{"compound": "non-crystalline InGaZnO4", "system": "Ga atom (bonded to 5 O; to 4 O without the defect; 2.82 Å from the defect) at an O vacancy holding two H (charge +2; as one H on metal and a hydroxyl; the missing O was bonded to 2 In, 1 Ga and 1 Zn; nearest metals Ga at 2.0 Å, In at 2.2 Å, Zn at 2.5 Å, In at 2.5 Å and Zn at 3.2 Å)", "method": "DFT-r2SCAN", "remark": "not checked against measurements; a learned potential made the glass; without the cell's charged background, about 0.2 eV higher per unit of positive charge; with the core hole its sign may differ", "initial-state contribution to the Ga 1s binding energy shift from the average over Ga atoms in the defect-free film [eV]": -0.20, "initial-state chemical shift of the Ga 1s XPS binding energy from the same atom's defect-free value [eV]": 0.22}